We ran RPBE on the coincidence interface of Cu(001) with TiN(001) (13:9 supercell match, relative rotation 33.7°, with the strain (1.5% and 1.5%) applied to TiN) (remark: the same calculation in r2SCAN missed its lab check; an idealized interface) and found that its work of adhesion is 0.73 J/m2 and its interfacial work of separation, each face keeping its own interfacial atoms is 0.82 J/m2.